Calculated properties

1. NaIBr₃(100) surface in P1̄, 11.1 Å film: WC E_vac − E_CBM 4.81 eV
2. ordered PtS₁.₅Se₀.₅, neutral sulfur-on-selenium antisite (S_Se) in a sheet, 36-atom cell: DFT (PBEsol) (remark: doubtful) E_vac − E_CBM 4.51 eV
3. ordered Ga₀.₅Al₀.₅Cl₂(001) surface in P2₁/c, 4.7 Å film: DFT (PBEsol) E_vac − E_CBM 2.52 eV
4. NaAuSe₂(010) surface in P2₁/c, 8.4 Å film: HISS E_vac − E_CBM 4.59 eV
5. In5NP3As in R3m, (11-20) surface, 8.1 Å film: DFT (PBEsol) E_vac − E_CBM 4.41 eV
6. RbMnVBr6 in P312, (11-20) surface, 13.3 Å film: DFT (r2SCAN) E_vac − E_CBM 5.70 eV
7. La₃ScO₆(010) surface in Amm2, 4.7 Å film: DFT (r2SCAN) E_vac − E_CBM 2.43 eV
8. Mg₂TaN₃, (100) film, about 10 Å thick ({11-20} on the underlying hexagonal axes): DFT (r2SCAN) E_vac − E_CBM 1.69 eV
9. InSb2Se in P-1, (010) surface, 20.9 Å film: DFT-LDA E_vac − E_CBM 4.33 eV
10. RaAgPoF(100) surface in P4/nmm, 9.4 Å film: N12 E_vac − E_CBM 2.65 eV
11. tetragonal YOCl in P4/nmm, (100) surface, 7.7 Å film: DFT-LDA E_vac − E_CBM 2.48 eV
12. In₄GaAs₃Sb₂(010) surface in Cm, 4.4 Å film: N12-SX E_vac − E_CBM 3.22 eV
13. Nb₃VN₄(112̄0) surface in P3m1, 6.2 Å film: HSE12+SOC E_vac − E_CBM 3.58 eV
14. BaIn₂Te₄(100) surface in I422, 16.9 Å film: r2SCAN+D3(BJ)-ATM E_vac − E_CBM 4.20 eV
15. ordered Ga₀.₅Al₀.₅N(010) surface in Cm, 4.7 Å film: DFT (PBEsol) E_vac − E_CBM 3.88 eV
16. α-digallium tetrabromide(001) surface, 15.0 Å film: DFT (PBEsol) E_vac − E_CBM 3.92 eV